First-principles data

Au3PdNaC6N6 (P312)
functional: PBEsol
volume: 16.2 Å³/atom

cubic pyrochlore Ta2Ca2O7, under uniaxial strain of -0.5% in the [110] direction
functional: HSE06
theoretical band gap: 3.76 eV

SnIr7 (Fm-3m), uniaxial ε_[110] = +2.4%, ε_⊥ = 0
functional: GFN1-xTB (tight binding)
energy relative to the unstrained cell: 10.88 meV/atom
uniaxial stress, positive in tension: 8.672 GPa

HgKRbSb (P-6m2)
functional: PBEsol
density of states within about 0.2 eV of the Fermi level: 0.625 states/eV per atom